| Formula | Symmetry | System | Theory | Remark | Defect formation energy [eV] |
|---|---|---|---|---|---|
| BaCu3S3 | R-3 | neutral Ba interstitial, 28-atom cell, from the pure elements | r2SCAN+SOC | doubtful: it includes the strain energy of another functional's geometry | -3.40 |
| monoclinic HfSn<sub>3</sub>O<sub>8</sub> | P2 | neutral oxygen vacancy (site 1 of 4), 24-atom simulation cell, with respect to the elemental phases | N12 | doubtful: it includes the strain energy of another functional's geometry | 4.20 |
| tetragonal ScPt<sub>2</sub>Ag | I4/mmm | neutral silver on the platinum site, 32-atom simulation cell, with respect to the elemental phases | DFT-r2SCAN | - | 1.08 |
| Pt3AuZn2 | P4/mmm | neutral O interstitial, 24-atom cell, from the pure elements | optPBE-vdW | doubtful: it includes the strain energy of another functional's geometry | 2.48 |
| trigonal PdBiSe | P3m1 | neutral nitrogen at an interstitial site, 27-atom simulation cell, with respect to the elemental phases | PET-MAD-S 1.6 (machine-learned potential) | - | 2.02 |
| monoclinic Sc<sub>3</sub>InAl<sub>3</sub>N<sub>7</sub> | Cm | neutral nitrogen vacancy (site 1 of 7), 42-atom simulation cell, with respect to the elemental phases | DFT-r2SCAN | - | 3.81 |
| tetragonal BaLaRu<sub>2</sub>Ge<sub>2</sub> | P4mm | neutral germanium vacancy (site 2 of 2), 24-atom simulation cell, with respect to the elemental phases | DFT-r2SCAN | - | 3.63 |
| monoclinic Ta<sub>2</sub>NbWSi<sub>8</sub> | P2/m | neutral niobium on the tantalum site (site 2 of 2), 24-atom simulation cell, with respect to the elemental phases | DFT-r2SCAN | - | -0.15 |